{"compound": "AgAl3As2Te2", "space_group": "P-4m2", "method": "r²SCAN+D3(BJ)", "mean electron mass [electron masses]": 0.39}
{"compound": "MgZn2S2Se", "space_group": "I-4m2", "method": "PBEsol", "mean electron mass [electron masses]": 0.17}